{"compound": "(112̄0) TaMo₃C₂N₂ surface", "space_group": "P6̄m2", "system": "7.2 Å slab", "method": "HSE06", "remark": "doubtful: it includes the strain energy of another functional's geometry", "surface energy [J/m²]": 3.23}
{"compound": "Hg₃ZnSe₂Te₂", "space_group": "Pm", "system": "As at the Te position (As(Te)) (next to 4 Hg), 1 out of 8", "method": "PBEsol", "substitution energy [eV]": 0.65}
{"compound": "MnIr2Al3", "space_group": "P4/mmm", "method": "SevenNet-l3i5 (machine-learned potential)", "bulk modulus [GPa]": 131}
{"compound": "(010) Ti₂ZnGe₃ surface", "space_group": "Amm2", "system": "3.7 Å slab", "method": "r2SCAN", "surface energy [J/m²]": 1.62}
{"compound": "(112̄0) MgZrO₃ surface", "space_group": "R3̄", "system": "5.3 Å slab", "method": "HISS", "computed band gap [eV]": 6.38}
{"compound": "Ti₂Mo₃S₁₀", "space_group": "Cm", "method": "rVV10", "lowest optical phonon at the zone centre (negative if imaginary) [cm⁻¹]": 69.94}
{"compound": "(100) IrPt surface", "space_group": "P4/nmm", "system": "8.2 Å slab", "method": "r2SCAN", "surface energy [J/m²]": 2.64}
{"compound": "MnAl", "space_group": "Pm3̄m", "method": "PBEsol+DMFT", "largest lasting moment of a d shell in the paramagnet [μB]": 2.502, "largest instantaneous moment of a d shell [μB]": 2.923}
{"compound": "(100) Ru₂CuO₆ surface", "space_group": "P4₂/mnm", "system": "4.5 Å slab", "method": "MACE-MPA-0 (machine-learned potential)", "surface energy [J/m²]": 0.79}
{"compound": "GdTaO4", "space_group": "P2/c", "system": "(010) surface, 16.4 Å film", "method": "PBEsol", "largest spin moment on one atom [μB]": 6.868}
{"compound": "Ir₂B₃", "space_group": "P6₃/mmc", "system": "neutral interstitial He atom (Heᵢ), periodic cell with 70 atoms", "method": "r2SCAN", "remark": "doubtful: the cells may differ in a second way, such as a distortion that only some of them made, so their differences needn't come from the stated change", "density of states within about 0.4 eV of the Fermi level [states/eV per atom]": 0.210}
{"compound": "(101̄0) La₆IrCo surface", "space_group": "R3̄", "system": "7.8 Å slab", "method": "HISS", "density of states within about 0.2 eV of the Fermi level [states/eV per atom]": 0.933}
{"compound": "YFe₄Sn₆", "space_group": "I4̄2m", "method": "HSE06", "remark": "doubtful: it includes the strain energy of another functional's geometry", "formation energy [eV per atom]": -0.04}
{"compound": "Be₄HfZr", "space_group": "C2/m", "method": "OFR2", "remark": "doubtful: it includes the strain energy of another functional's geometry", "energy of mixing from Be2Hf and Be2Zr in the P6/mmm structure [meV/atom]": 0.957}
{"compound": "(110) ZnHfN₂ surface", "space_group": "I4̄2d", "system": "5.0 Å slab", "method": "r2SCAN+D3(BJ)+SOC", "remark": "doubtful: it includes the strain energy of another functional's geometry", "surface energy [J/m²]": 2.01}
{"compound": "(0001) ScAl₂Si₂ surface", "space_group": "P3̄m1", "system": "12.3 Å slab", "method": "r2SCAN", "mean distance to the nearest neighbour [Å]": 2.515, "distance between the film's outermost nuclei [Å]": 10.50, "shortest distance between two atoms [Å]": 2.404}